Computed values

- low-cristobalite SiO2 (101) facet terminated by single silanols at 4.9/nm², O atom (bonded to C and Al; accepting an H bond from O; one of 2 alike) of intact adsorbed Al(OEt)3, surface concentration Γ = 0.61 nm⁻²: PBEsol ΔSCF on r2SCAN+rVV10 geometries (remark: not checked against measurements) core-level O 1s binding-energy shift (relative to O bonded to C and Al in gaseous Al(OEt)3) -0.44 eV
- bare Rh(111) surface, O atom (bonded to H and Si, and to Rh of the surface) of intact adsorbed SiMe3(OH), surface concentration Γ = 1.01 nm⁻²: PBEsol ΔSCF on r2SCAN+rVV10 geometries (remark: not checked against measurements) core-level O 1s binding-energy shift (relative to O bonded to H and Si in gaseous SiMe3(OH), after adding the adsorbate-free surface's work function) -0.63 eV
- gaseous nitrosyl fluoride (FNO), O atom (bonded to N), free gas-phase molecule: CCSD(T) with a fixed core hole on r2SCAN+rVV10 geometries (remark: less sure, as its T1 diagnostic is high) core-level O 1s binding-energy shift (relative to O bonded to 2 H in gaseous H2O) 4.02 eV
- Si(111) with a full monolayer of Cl, one bound to each top Si atom, O atom (in O2Ru; bonded to Ru, and to Si of the surface) of reacted RuO4 (split into ClO2Ru (with Cl from the slab, on Si) and 2 × O (on Si)), surface concentration Γ = 0.87 nm⁻²: HSE06 ΔSCF on r2SCAN+rVV10 geometries (remark: not checked against measurements; other products may be lower; less sure, as electrons probably drifted into a level that the hole pulls down) core-level O 1s binding-energy shift (relative to O bonded to Ru in gaseous RuO4) -2.82 eV